When FeSi-type SnRh is calculated with rSCAN (remark: doubtful), the density of states within about 0.2 eV of the Fermi level is 0.215 states/eV per atom.

When MnFe2Co2 in C2/m is calculated with GGA-PBE, the density of states within about 0.2 eV of the Fermi level is 0.856 states/eV per atom, the spin polarisation near the Fermi level is 7.90 % and the largest spin moment on one atom is 2.870 μB.

We ran PW91 on palladium (001) (5.8 Å thin film) and found that its density of states within about 0.2 eV of the Fermi level is 2.202 states/eV per atom.

We ran GGA-PBE on the (11-20) surface of Ti2C in R-3m (7.6 Å film) and found that its density of states within about 0.2 eV of the Fermi level is 1.030 states/eV per atom.

When the (11-20) surface plane of bismuth ruthenium oxide BiRuO3 in No. 161 (5.8 Å thin film) is calculated with r²SCAN, the density of states within about 0.2 eV of the Fermi level is 0.663 states/eV per atom.

When the hafnium zirconium nitride HfZr2N3 in No. 71 is calculated with LDA, the density of states within about 0.2 eV of the Fermi level is 0.323 states/eV per atom.

We ran LDA on GaHg in P213 and found that its density of states within about 0.2 eV of the Fermi level is 0.450 states/eV per atom.

We ran revPBE on a (111) film of copper (≈10 Å thick, Cu → Pd substitution at the outermost Cu sites) and found that its density of states within about 0.2 eV of the Fermi level is 0.399 states/eV per atom.

When intermetallic W2Mo in No. 69 is calculated with GGA-PBEsol, the density of states within about 0.2 eV of the Fermi level is 0.522 states/eV per atom and the mean Fermi velocity is 7.221 10⁵ m/s.

We ran LDA on titanium diantimonide (101) in No. 140 (10.8 Å thin film) and found that its density of states within about 0.2 eV of the Fermi level is 0.676 states/eV per atom.

We ran r²SCAN on β-lanthanum (001) (15.4 Å thin film) and found that its density of states within about 0.2 eV of the Fermi level is 1.673 states/eV per atom.

When a (001) film of Ta3Ge2Si4 (~13 Å slab cut parallel to the {0001} planes of the hexagonal parent structure) is calculated with GGA-PBEsol, the density of states within about 0.2 eV of the Fermi level is 0.610 states/eV per atom.

We ran optB88-vdW on the (10-10) surface of AuCuSn2 in P-3m1 (3.7 Å film) (remark: doubtful) and found that its density of states within about 0.2 eV of the Fermi level is 0.532 states/eV per atom.

When the (010) surface plane of zirconium titanium niobium nitride Zr2Ti2NbN5 in No. 71 (6.6 Å thin film) is calculated with r²SCAN, the density of states within about 0.2 eV of the Fermi level is 0.349 states/eV per atom.

We ran LDA on the (100) surface plane of palladium nickel silicide PdNiSi2 in No. 31 (8.5 Å thin film) and found that its density of states within about 0.2 eV of the Fermi level is 0.399 states/eV per atom.

When intermetallic ThNi (100) in No. 62 (13.9 Å thin film) is calculated with r²SCAN, the density of states within about 0.2 eV of the Fermi level is 0.876 states/eV per atom.

When the (10-10) surface plane of magnesium copper silicide Mg2Cu3Si in No. 194 (12.9 Å thin film) is calculated with AM05, the density of states within about 0.2 eV of the Fermi level is 0.287 states/eV per atom.

We ran r²SCAN on a (001) film of tungsten molybdenum silicide W2MoSi6 (approximately 10 Å in thickness, {100}-oriented with respect to the parent tetragonal axes) and found that its density of states within about 0.2 eV of the Fermi level is 0.483 states/eV per atom.

We ran GGA-PBEsol on ordered Si1.5Ge0.5C (100) in No. 119 (4.9 Å thin film) and found that its density of states within about 0.2 eV of the Fermi level is 0.293 states/eV per atom.

We ran GGA-PBEsol on bcc gold (111) (7.5 Å thin film) and found that its density of states within about 0.2 eV of the Fermi level is 0.311 states/eV per atom.

We ran r2SCAN+rVV10 on the (11-20) surface plane of yttrium gold germanide YAuGe in No. 186 (6.6 Å thin film) (remark: doubtful) and found that its density of states within about 0.2 eV of the Fermi level is 0.602 states/eV per atom.

When fcc Fe in Fm-3m is calculated with GGA-PBE (remark: not the ground state), the density of states within about 0.2 eV of the Fermi level is 1.470 states/eV per atom, the mean Fermi velocity is 3.748 10⁵ m/s, the spin polarisation near the Fermi level is 14.36 % and the largest spin moment on one atom is 1.032 μB. When Fe (Fm-3m) is measured, the ordered moment is 0.7 μB (γ (fcc), for Fe, approximate, metastable γ-Fe at low temperature).

We ran GGA-PBEsol on a (10-10) film of copper nickel telluride CuNiTe2 (≈7 Å thick, Te → S substitution at the outermost Te sites) and found that its density of states within about 0.2 eV of the Fermi level is 0.745 states/eV per atom.

When a sheet of PbO-type iron(II) telluride (3-layer) is calculated with rev-vdW-DF2, the density of states within about 0.2 eV of the Fermi level is 0.665 states/eV per atom, the spin polarisation near the Fermi level is 10.73 % and the largest spin moment on one atom is 2.032 μB.

We ran r²SCAN on a (010) film of hafnium tungsten oxide HfWO4 (approximately 10 Å in thickness, {110}-oriented in the parent tetragonal frame, selenium in place of the outermost oxygen) and found that its density of states within about 0.2 eV of the Fermi level is 0.622 states/eV per atom.

When intermetallic TiMo (100) in No. 65 (7.9 Å thin film) is calculated with LDA, the density of states within about 0.2 eV of the Fermi level is 1.292 states/eV per atom.

When the (100) surface of AgTe2Se in I4/mmm (11.7 Å film) is calculated with GGA-PBE, the density of states within about 0.2 eV of the Fermi level is 0.539 states/eV per atom.

When a sheet of tantalum molybdenum sulfide Ta4MoS10 in No. 8 (2-layer) is calculated with LDA, the density of states within about 0.2 eV of the Fermi level is 0.504 states/eV per atom.

We ran GGA-PBE on α-diplatinum silicide (100) (11.8 Å thin film) and found that its density of states within about 0.2 eV of the Fermi level is 0.376 states/eV per atom.

When the thorium osmium silicide ThOs2Si2 in No. 139 is calculated with r2SCAN+SOC, the density of states within about 0.2 eV of the Fermi level is 0.474 states/eV per atom.

We ran r²SCAN on the indium copper oxide InCu3O2 in No. 166 and found that its density of states within about 0.2 eV of the Fermi level is 0.055 states/eV per atom.

When chromium tetraboride (110) in No. 71 (4.9 Å thin film) is calculated with GGA-PBEsol (remark: doubtful), the density of states within about 0.2 eV of the Fermi level is 0.507 states/eV per atom.